Within r2SCAN+rVV10, one Kr atom in HfAl<sub>2</sub>O<sub>5</sub> glass (static, min.-energy site, 1 cell, d(center–nearest atom) = 2.19 Å in pristine glass, min. contact d(Kr···O) = 2.75 Å) (remark: a learned potential made the glass) is found to have a Bader charge of Kr of 0.00 e, a largest displacement of an atom of the glass of 0.58 Å and a strain energy of the glass of 0.69 eV.